Computed values

r²SCAN-L run on Ga3MgCa (1 0 0) surface [I-4m2], 8.5 Å film (remark: doubtful) finished: density of states within about 0.2 eV of the Fermi energy = 0.385 states/eV per atom